{"formula": "Cs2InAsTe", "sg": "Ima2", "xc": "r²SCAN+rVV10", "density [g/cc]": 4.55, "energy above the convex hull of competing phases [meV per atom]": 54, "crystal binding energy relative to isolated atoms [eV atom⁻¹]": 2.80}
{"formula": "boron nitride", "sg": "P6_3/mmc, No. 194", "case": "temperature: 300, bands: hse06, carriers: holes, doping: 19", "xc": "AMSET (r²SCAN's bands fitted to HSE06's, with spin-orbit coupling)", "peak thermoelectric power factor (PF) for holes along the most favorable axis calculated with AMSET at 300 K [μW/(cm K²)]": 91.7, "peak p-type ZT at 300 K with an assumed lattice thermal conductivity": 1.25}
{"formula": "CaAgI3", "sg": "R-3", "xc": "r2SCAN meta-GGA", "density [g/cc]": 4.80, "energy above the convex hull of competing phases [meV per atom]": 45, "crystal binding energy relative to isolated atoms [eV atom⁻¹]": 2.94}
{"formula": "RaBa", "sg": "Cmcm, No. 63", "xc": "r2SCAN meta-GGA", "volume per atom [Å³ per atom]": 70}
{"formula": "Zr2Ti2Nb5Pb", "sg": "P4/mmm", "xc": "DFT (PBEsol)", "total magnetic moment per atom [μ_B/atom]": 0.0}
{"formula": "GeS2", "sg": "Cmc21", "xc": "r²SCAN+rVV10", "density [g/cc]": 3.26, "energy above the convex hull of competing phases [meV per atom]": 30, "crystal binding energy relative to isolated atoms [eV atom⁻¹]": 3.77, "experiment": "GeS2 (orthorhombic, Fdd2): density = 2.94 g/cm³ (287 K); GeS2 (phase not stated): cohesive energy = 3.63 eV per atom (heats of formation)"}
{"formula": "Ni2(PO4)F", "sg": "C2/c, No. 15", "xc": "r²SCAN+U", "largest local moment [μB]": 1.73, "μ0M [T]": 0.00, "energy gain of the FM state over the most stable alternative spin configuration [meV per magnetic atom]": -7}
{"formula": "Sr3Cu2O5", "sg": "Immm", "xc": "r²SCAN+U", "largest local moment [μB]": 0.54, "μ0M [T]": 0.00, "energy gain of the FM state over the most stable alternative spin configuration [meV per magnetic atom]": -143}
{"formula": "HfZrN2", "sg": "R-3m", "xc": "r²SCAN, harmonic", "lowest Γ-point optical phonon frequency (r2SCAN, negative if imaginary) [cm⁻¹]": 137, "ω_max(Γ) (r2SCAN, no LO-TO splitting) [cm⁻¹]": 515, "r2SCAN frequency of the softest cell-doubling mode (imaginary shown as negative) [cm⁻¹]": 89, "r2SCAN imaginary soft-mode frequency (most negative value, 0 if none) [cm⁻¹]": 0, "highest lattice vibrational frequency from the r2SCAN meta-GGA [cm⁻¹]": 531, "mean vibrational frequency from the r²SCAN functional [cm⁻¹]": 322}
{"formula": "RuBeP", "sg": "Pnma, No. 62", "xc": "DFT (PBEsol)", "total magnetic moment per atom [μ_B/atom]": 0.0}
{"formula": "TaReSi4", "sg": "F222, No. 22", "xc": "HSE06 hybrid DFT", "volume per atom [Å³ per atom]": 13}
{"formula": "TlLaO3", "sg": "Pnma", "xc": "r²SCAN, of the electrons alone, at long wavelengths", "linear birefringence": 0.068, "real part of the refractive index": 2.349}